Crystal; Space group; Functional; Elastic constant C44 [GPa]; Poisson's ratio (Hill average); Longitudinal speed of sound in a polycrystal [km/s]; Transverse speed of sound in a polycrystal [km/s]; Elastic Debye temperature [K]
Sr2Zn2GeSn; P-6m2; PET-OMat-S (machine-learned potential); 28.09; 0.206; 3.865; 2.353; 258.0
hexagonal Zr3PtNiAgAl3; P-6; MACE-MPA-0 (machine-learned potential); 67.96; 0.349; 4.952; 2.384; 306.6